First-principles data

compound	system	method	remark	result
fourth intermediate in the aqueous cleavage of the Si-N bond of Si(NH2)2F-NH2 (a cluster model of silicon nitride) by water (helped by H3PO4)	3 further explicit waters, etchant at 1 mol/L, associative path; at this point: adduct	B3LYP-D4/C-PCM	-	Si(central)–N(leaving) bond length 1.819 Å; new Si–O bond length 1.620 Å; angle between the newly bound group and the leaving group at the reaction center 119 degrees
the intermediate in the aqueous cleavage of the Si-N bond of Si(NH2)2(OH)-N(SiH3)2 (a cluster model of silicon nitride) by OH⁻	3 further explicit waters, etchant at 1 mol/L, associative path; at this point: adduct	B3LYP-D4/C-PCM	-	Si(central)–N(leaving) bond length 1.787 Å
gas-phase reaction Al(CH3CH(CH3)O)(CH3)2 + cyclo[NHSiH2NHSiH2] → Al(NHSiH2NHSiH2OCH(CH3)2)(CH3)2	second reactant: a molecular model of a silazane ring of two Si; surface modeled: silicon nitride	ωB97X-D3(BJ)	a structure keeps a stray imaginary mode	Si–N interatomic distance for the bond undergoing reaction in the second reactant 1.73 Å; MBO of the reacting Si–N bond in reactant 2 1.05; Hirshfeld partial charge on Si at the reaction site of the second reactant 0.42 e
second transition state in the aqueous cleavage of the Si-N bond of Si(OPO(OH)2)(OH)2-NHSiH3 (a cluster model of nitride in phosphoric acid) by water	3 further explicit waters, in pure water, associative path; at this point: H transfer	B3LYP-D4/C-PCM	-	Si(central)–N(leaving) bond length 1.962 Å; imaginary frequency magnitude 768 cm⁻¹
transition state of the gas-phase ligand exchange Mo(N(CH3)2)4 + SiH2Cl2 → Mo(N(CH3)2)3Cl + SiH2ClN(CH3)2	S = 0 pathway	ωB97X-D3(BJ)	-	r(Si–N) for the bond being formed 2.82 Å; Mayer bond order (MBO) of the Si–N bond being formed 0.09
second intermediate in the aqueous cleavage of the Si-N bond of Si(OSiH3)2(OH)-NHSiH3 (a cluster model of silicon oxynitride) by F⁻	3 further explicit waters, etchant at 1 mol/L, associative path; at this point: adduct	B3LYP-D4/C-PCM	-	Si(central)–N(leaving) bond length 1.989 Å; new Si–F bond length 1.725 Å; angle between the newly bound group and the leaving group at the reaction center 175 degrees
second transition state in the aqueous cleavage of the Si-N bond of Si(OSiH3)3-NHSiH3 (a cluster model of silicon oxynitride) by HF with H3O⁺	3 further explicit waters, etchant at 1 mol/L, its parts already together, associative path; at this point: Si-N breaks	B3LYP-D4/C-PCM	-	Si(central)–N(leaving) bond length 2.463 Å; imaginary frequency magnitude 166 cm⁻¹
fifth intermediate in the aqueous cleavage of the Si-N bond of SiH(NH2)2-NHSiH3 (a cluster model of hydrogen-rich nitride or polysilazane) by acid hydrolysis with H3O⁺	3 further explicit waters, etchant at 1 mol/L, associative path; at this point: adduct	B3LYP-D4/C-PCM	-	Si(central)–N(leaving) bond length 2.006 Å
first intermediate in the aqueous cleavage of the Si-N bond of Si(NH2)3-NHBH2 (a cluster model of SiBN) by acid hydrolysis with H3O⁺	3 further explicit waters, etchant at 1 mol/L, associative path; at this point: adduct	B3LYP-D4/C-PCM	-	Si(central)–N(leaving) bond length 1.766 Å; new Si–O bond length 1.895 Å; angle between the newly bound group and the leaving group at the reaction center 88 degrees
second intermediate in the aqueous cleavage of the Si-N bond of Si(OSiH3)2(NH2)-NHSiH3 (a cluster model of silicon oxynitride) by F⁻	3 further explicit waters, etchant at 1 mol/L, associative path; at this point: adduct	B3LYP-D4/C-PCM	-	Si(central)–N(leaving) bond length 1.719 Å; new Si–F bond length 1.749 Å; angle between the newly bound group and the leaving group at the reaction center 90 degrees
the reactant complex of the gas-phase reaction Si(CH3)2(N(CH3)2)2 + Si(OH)(NH2)3 → Si(CH3)2(N(CH3)2)(OSi(NH2)3) + HN(CH3)2	singlet; second reactant: a molecular model of a silanol on nitride; surface modeled: silicon nitride	ωB97X-D3(BJ)	-	Si–N distance (bond broken in the reaction) 1.76 Å; Mayer bond order of the Si–N bond broken in the reaction 0.93; H–O distance (bond broken in the reaction) 0.98 Å; Mayer bond order of the H–O bond broken in the reaction 0.87; d(Si–O) for the bond formed by the reaction 3.89 Å; silicon-oxygen bond order from Mayer analysis for the bond that the reaction forms 0.00
first intermediate in the aqueous cleavage of the Si-N bond of Si(OSiH3)(NH2)2-NHSiH3 (a cluster model of silicon oxynitride) by F⁻	3 further explicit waters, etchant at 1 mol/L, associative path; at this point: adduct	B3LYP-D4/C-PCM	-	Si(central)–N(leaving) bond length 1.745 Å; new Si–F bond length 1.796 Å; angle between the newly bound group and the leaving group at the reaction center 90 degrees
fifth transition state in the aqueous cleavage of the Si-N bond of Si(NH2)3-NHSiF3 (a cluster model of silicon nitride) by HF with H3O⁺	3 further explicit waters, etchant at 1 mol/L, its parts already together, associative path; at this point: 2 H transfers	B3LYP-D4/C-PCM	-	Si(central)–N(leaving) bond length 2.046 Å; imaginary frequency magnitude 963 cm⁻¹
first transition state in the aqueous cleavage of the Si-N bond of Si(NHSiH3)2(OH)-NHSiH3 (a cluster model of silicon nitride) by H3PO4 with H3O⁺	3 further explicit waters, etchant at 1 mol/L, its parts already together, associative path; at this point: Si-O forms	B3LYP-D4/C-PCM	-	Si(central)–N(leaving) bond length 1.712 Å; imaginary frequency magnitude 59 cm⁻¹; bond-forming Si–O distance 2.466 Å; entering group–reaction centre–leaving group angle 77 degrees
first transition state in the aqueous cleavage of the Si-N bond of Si(OH)3-N(SiH3)2 (a cluster model of silicon nitride) by F⁻ with NH4⁺	3 further explicit waters, etchant at 1 mol/L, its parts already together, associative path; at this point: Si-F forms	B3LYP-D4/C-PCM	-	Si(central)–N(leaving) bond length 1.733 Å; imaginary frequency magnitude 127 cm⁻¹; bond-forming Si–F distance 2.172 Å; entering group–reaction centre–leaving group angle 83 degrees
second transition state in the aqueous cleavage of the Si-N bond of Si(NH2)2F-NHSiH3 (a cluster model of silicon nitride) by acid hydrolysis with H3O⁺	4 further explicit waters, etchant at 1 mol/L, associative path; at this point: H transfer	B3LYP-D4/C-PCM	-	Si(central)–N(leaving) bond length 1.723 Å; imaginary frequency magnitude 521 cm⁻¹
first intermediate in the aqueous cleavage of the Si-N bond of Si(NH2)2F-NH2 (a cluster model of silicon nitride) by water	3 further explicit waters, in pure water, associative path; at this point: adduct	B3LYP-D4/C-PCM	-	Si(central)–N(leaving) bond length 1.750 Å; new Si–O bond length 2.079 Å; angle between the newly bound group and the leaving group at the reaction center 84 degrees
third transition state in the aqueous cleavage of the Si-N bond of Si(OSiH3)2(OH)-NHSiH3 (a cluster model of silicon oxynitride) by HF	3 further explicit waters, etchant at 1 mol/L, associative path; at this point: Si-N breaks	B3LYP-D4/C-PCM	-	Si(central)–N(leaving) bond length 2.539 Å; imaginary frequency magnitude 124 cm⁻¹
first intermediate formed when aqueous NH$_{3}$ cleaves the Si-N bond of the silicon nitride model cluster Si(OH)$_{3}$-NHSiH$_{3}$	3 further explicit waters, etchant at 1 mol/L, associative path; at this point: adduct	B3LYP-D4/C-PCM	-	Si(central)–N(leaving) bond length 1.742 Å
first reaction intermediate formed when the HF$_{2}$⁻ ion cleaves the Si-N bond of Si(CH$_{3}$)$_{2}$(NH$_{2}$)-NHSiH$_{3}$ (a model cluster for SiCN) in aqueous solution	3 further explicit waters, etchant at 1 mol/L, associative path; at this point: adduct	B3LYP-D4/C-PCM	-	Si(central)–N(leaving) bond length 1.759 Å; new Si–F bond length 1.763 Å; angle between the newly bound group and the leaving group at the reaction center 89 degrees
third transition state in the aqueous cleavage of the Si-N bond of Si(OH)3-NHSiH3 (a cluster model of silicon nitride) by HO2⁻ (keeping its O-O bond)	3 further explicit waters, etchant at 1 mol/L, associative path; at this point: H transfer	B3LYP-D4/C-PCM	-	Si(central)–N(leaving) bond length 2.046 Å; imaginary frequency magnitude 794 cm⁻¹
the fourth transition state in the aqueous cleavage of the Si-N bond of Si(NH2)3-NHSi(NH2)3 (a cluster model of silicon nitride) by HF	3 further explicit waters, etchant at 1 mol/L, associative path; at this point: Si-N breaks	B3LYP-D4/C-PCM	-	Si(central)–N(leaving) bond length 2.806 Å; imaginary frequency magnitude 80 cm⁻¹
the fourth transition state in the aqueous cleavage of the Si-N bond of SiF3-N(SiH3)2 (a cluster model of silicon nitride) by water (helped by ethylenediamine)	3 further explicit waters, etchant at 1 mol/L, associative path; at this point: H transfer	B3LYP-D4/C-PCM	-	Si(central)–N(leaving) bond length 1.985 Å; imaginary frequency magnitude 1160 cm⁻¹
the third intermediate in the aqueous cleavage of the Si-N bond of Si(NH2)2F-NHSiH3 (a cluster model of silicon nitride) by water (helped by H2SO4)	3 further explicit waters, etchant at 1 mol/L, its parts already together, associative path; at this point: adduct	B3LYP-D4/C-PCM	-	Si(central)–N(leaving) bond length 1.759 Å
the reactant complex of the gas-phase reaction MoOCl4 + Si(NH2)(OSiH3)3 → Mo(OSi(OSiH3)3)(NH2)Cl4	singlet; second reactant: a molecular model of an amino group on oxide; surface modeled: silicon oxynitride	ωB97X-D3(BJ)	-	Si–N distance (bond broken in the reaction) 1.77 Å; Mayer bond order of the Si–N bond broken in the reaction 0.98; d(Mo–N) for the bond formed by the reaction 2.27 Å; molybdenum-nitrogen bond order from Mayer analysis for the bond that the reaction forms 0.50; d(Si–O) for the bond formed by the reaction 3.00 Å; silicon-oxygen bond order from Mayer analysis for the bond that the reaction forms 0.02
first intermediate in the aqueous cleavage of the Si-N bond of Si(NH2)3-NHSiH3 (a cluster model of silicon nitride) by HF with H3PO4	3 further explicit waters, etchant at 1 mol/L, its parts already together, associative path; at this point: adduct	B3LYP-D4/C-PCM	-	Si(central)–N(leaving) bond length 1.716 Å; new Si–F bond length 1.706 Å; angle between the newly bound group and the leaving group at the reaction center 92 degrees
the first transition state in the aqueous cleavage of the Si-N bond of Si(NH2)2F-NHSiH3 (a cluster model of silicon nitride) by acid hydrolysis with H3O⁺	1 further explicit water, etchant at 1 mol/L, associative path; at this point: Si-O forms	B3LYP-D4/C-PCM	-	Si(central)–N(leaving) bond length 1.684 Å; imaginary frequency magnitude 76 cm⁻¹; bond-forming Si–O distance 2.898 Å; entering group–reaction centre–leaving group angle 73 degrees
the first transition state in the aqueous cleavage of the Si-N bond of Si(NH2)3-NH2 (a cluster model of silicon nitride) by H2SO4	3 further explicit waters, etchant at 1 mol/L, its parts already together, associative path; at this point: Si-O forms	B3LYP-D4/C-PCM	-	Si(central)–N(leaving) bond length 1.834 Å; imaginary frequency magnitude 106 cm⁻¹; bond-forming Si–O distance 2.239 Å; entering group–reaction centre–leaving group angle 78 degrees
the first transition state in the aqueous cleavage of the Si-N bond of Si(OH)3-NH2 (a cluster model of silicon nitride) by H2F3⁻	3 further explicit waters, etchant at 1 mol/L, associative path; at this point: Si-F forms and H transfer	B3LYP-D4/C-PCM	-	Si(central)–N(leaving) bond length 1.863 Å; imaginary frequency magnitude 85 cm⁻¹; bond-forming Si–F distance 2.492 Å; entering group–reaction centre–leaving group angle 179 degrees
the second transition state in the aqueous cleavage of the Si-N bond of Si(OH)3-NH2 (a cluster model of silicon nitride) by water (helped by HF)	3 further explicit waters, etchant at 1 mol/L, associative path; at this point: Si-N breaks and H transfer	B3LYP-D4/C-PCM	-	Si(central)–N(leaving) bond length 2.505 Å; imaginary frequency magnitude 143 cm⁻¹
third transition state in the aqueous cleavage of the Si-N bond of Si(NH2)2F-NHSiH3 (a cluster model of silicon nitride) by water (helped by ethylenediamine)	3 further explicit waters, etchant at 1 mol/L, associative path; at this point: H transfer	B3LYP-D4/C-PCM	-	Si(central)–N(leaving) bond length 1.917 Å; imaginary frequency magnitude 1108 cm⁻¹
the first transition state in the aqueous cleavage of the Si-N bond of Si(OH)2-NH in the ring Si(OH)2NH(SiH2NH)2 (a cluster model of silicon nitride) by HF	3 further explicit waters, etchant at 1 mol/L, associative path; at this point: Si-F forms	B3LYP-D4/C-PCM	-	Si(central)–N(leaving) bond length 1.891 Å; imaginary frequency magnitude 134 cm⁻¹; bond-forming Si–F distance 2.419 Å; entering group–reaction centre–leaving group angle 177 degrees